monoclinic Ga₂O₃, (Ti_Ga + C_O) complex, charge 0, spin 1/2, on the Ga site with 6 O at a mean 2.00 Å and the O site with 3 Ga at a mean 1.87 Å, about Cs symmetry, nucleus: Ga with 3 O at 1.86 to 1.89 Å and 1 C at 1.89 Å, 1.89 Å from the atom with the most spin, mean of 2 alike by r2SCAN on HSE06 geometries (remark: this charge is never the stable one) => quadrupole coupling eQVzz/h of ⁶⁹Ga -30.9 MHz, net spin on the atom (in its Voronoi cell) 0.005 electrons
wurtzite GaN (space group P6₃mc), (O_N + Fe_Ga) complex, charge +1, spin 5/2, about Cs symmetry, nucleus: Ga with 4 N at 1.94 to 1.96 Å, 3.17 Å from the atom with the most spin, mean of 2 alike by r2SCAN on HSE06 geometries => quadrupole coupling eQVzz/h of ⁶⁹Ga 6.03 MHz, net spin on the atom (in its Voronoi cell) 0.010 electrons